First-principles data

Task: estimate the r2SCAN+D3(BJ) result for ordered KLiSe0.5Te0.5 (space group P4mm).
Answer: hole effective mass m_h* harmonically averaged over directions 0.929 mₑ

Task: estimate the PET-OMat-S (machine-learned potential) result for ordered MgS0.6Se0.4 (space group I-4m2).
Answer: formation energy from the elements -1.35 eV atom⁻¹